DFT results

HSE06 on r2SCAN geometries predicts that an O atom (bonded to 3 In at 2.08 to 2.17 Å) in a-InZnO (In:Zn = 5:1) (defect-free, melt-quenched sample 1) (remark: such values missed their lab check; a learned potential made the glass) has a quadrupole coupling C_Q of ¹⁷O of 3.76 MHz.